r²SCAN+rVV10 run on Sc₅SbSe₄ (Immm, #71) finished: resistivity × mean free path (ρλ) = 13.7 10⁻¹⁶ Ω m², ρ0λ along the optimal transport axis = 11.1 10⁻¹⁶ Ω m², resistivity times electron mean free path along the axis where the product is largest = 17.5 10⁻¹⁶ Ω m², transport spin polarization (negative if minority spins dominate) = 0.00 %
r²SCAN+rVV10 run on ScTeSe (Cmcm, #63) finished: resistivity × mean free path (ρλ) = 34.6 10⁻¹⁶ Ω m², ρ0λ along the optimal transport axis = 13.8 10⁻¹⁶ Ω m², resistivity times electron mean free path along the axis where the product is largest = 150.5 10⁻¹⁶ Ω m², transport spin polarization (negative if minority spins dominate) = 0.00 %
r2SCAN meta-GGA run on Sc2SbS (Pnma) finished: resistivity × mean free path (ρλ) = 35.0 10⁻¹⁶ Ω m², ρ0λ along the optimal transport axis = 26.3 10⁻¹⁶ Ω m², resistivity times electron mean free path along the axis where the product is largest = 78.6 10⁻¹⁶ Ω m², transport spin polarization (negative if minority spins dominate) = 0.00 %
r2SCAN meta-GGA run on TaRu5 (P-62m) finished: resistivity × mean free path (ρλ) = 7.7 10⁻¹⁶ Ω m², ρ0λ along the optimal transport axis = 7.1 10⁻¹⁶ Ω m², resistivity times electron mean free path along the axis where the product is largest = 8.0 10⁻¹⁶ Ω m², transport spin polarization (negative if minority spins dominate) = 0.00 %
r2SCAN meta-GGA run on Co2P-type MnFeP finished: resistivity × mean free path (ρλ) = 62.3 10⁻¹⁶ Ω m², ρ0λ along the optimal transport axis = 51.8 10⁻¹⁶ Ω m², resistivity times electron mean free path along the axis where the product is largest = 70.8 10⁻¹⁶ Ω m², transport spin polarization (negative if minority spins dominate) = 56 %
r2SCAN meta-GGA run on HoCoSi2 (Cmcm) finished: resistivity × mean free path (ρλ) = 12.7 10⁻¹⁶ Ω m², ρ0λ along the optimal transport axis = 8.5 10⁻¹⁶ Ω m², resistivity times electron mean free path along the axis where the product is largest = 33.8 10⁻¹⁶ Ω m², transport spin polarization (negative if minority spins dominate) = 0.00 %
r2SCAN meta-GGA run on Ta6Mo (C2/m) finished: resistivity × mean free path (ρλ) = 6.5 10⁻¹⁶ Ω m², ρ0λ along the optimal transport axis = 4.5 10⁻¹⁶ Ω m², resistivity times electron mean free path along the axis where the product is largest = 10.1 10⁻¹⁶ Ω m², transport spin polarization (negative if minority spins dominate) = 0.00 %
r2SCAN meta-GGA run on W2NiB2 (Immm) finished: resistivity × mean free path (ρλ) = 17.7 10⁻¹⁶ Ω m², ρ0λ along the optimal transport axis = 17.4 10⁻¹⁶ Ω m², resistivity times electron mean free path along the axis where the product is largest = 18.2 10⁻¹⁶ Ω m², transport spin polarization (negative if minority spins dominate) = 0.00 %